Calculated properties

At the optPBE-vdW level, Cr2 Fe6 Mo1 Si3 (#71) (remark: doubtful: it includes the strain energy of another functional's geometry) shows an energy of mixing ΔE_mix (reference states: CrFe2Si and MoFe2Si, both in space group Fm-3m) of 2.863 meV per atom.